Compound & Space group & Method & Remark & Result \\
\hline
In4AlSb2P3 & #8 & HSE03 & - & directionally averaged hole effective mass (harmonic mean) 0.152 m₀; ΔH_mix relative to In4AlSb5 (Imm2) and In4AlP5 (Imm2) 35.67 meV atom⁻¹ \\
MgCdZn2S4 & #38 & LDA & - & directionally averaged hole effective mass (harmonic mean) 0.409 m₀ \\
MgGePAs & I212121 & TASK & - & directionally averaged hole effective mass (harmonic mean) 0.317 m₀ \\
BaSrCa2I8 & #71 & PBEsol & - & directionally averaged hole effective mass (harmonic mean) 1.437 m₀; highest phonon frequency at q = 0 for the cell used in the calculation 184.1 cm-1; ΔH_mix relative to SrCaI4 (Cmmm) and BaCaI4 (Cmmm) 1.380 meV atom⁻¹ \\
MgZn4S5 & I-4m2 & PBEsol & - & directionally averaged hole effective mass (harmonic mean) 0.435 m₀; G_VRH 29.69 GPa; E_VRH 78.57 GPa; elastic stiffness constant C11 124.5 GPa; elastic stiffness constant C12 35.51 GPa \\
Mg2VO3 & #71 & HSE06 & - & directionally averaged hole effective mass (harmonic mean) 3.497 m₀; maximum spin magnetic moment on a single atom 2.337 Bohr magnetons \\
CdAu2F8 & #12 & LDA & doubtful & directionally averaged hole effective mass (harmonic mean) 2.772 m₀ \\
Be2CdSe2Te & #36 & PBEsol & - & directionally averaged hole effective mass (harmonic mean) 0.311 m₀; G_VRH 30.96 GPa; E_VRH 79.83 GPa; Poisson's ratio (Voigt–Reuss–Hill average) 0.289; longitudinal wave velocity of the polycrystalline aggregate 4.419 km s⁻¹ \\